First-principles data

Q: What does HSE06 (relaxed in HSE06) give for substitutional N at the O site in low-density amorphous InGaZnO4 (ρ = 5.24 g/cm³) (mean over sites) (remark: a learned potential made the glass; not checked against measurements, and a related check on crystals missed; the RPA puts such levels lower in energy)?
A: The trap depth E_c − E_t (-/+) is 1.10 eV.

Q: What does r²SCAN give for N_O in amorphous In-Ga-Zn-O (In:Ga:Zn = 2:1:1) (at an O site originally bonded to Ga at 1.87 Å, In at 2.10 Å, In at 2.25 Å) (remark: a learned potential made the glass; not checked against measurements, and a related check on crystals missed; a single hole may be bound too weakly; one site in one model)?
A: The trap depth E_c − E_t (0/+) is 0.50 eV, the trap depth E_c − E_t (-/0) is 0.43 eV, the trap level E_t − E_v (0/+) is 0.74 eV and the trap level E_t − E_v (-/0) is 0.81 eV.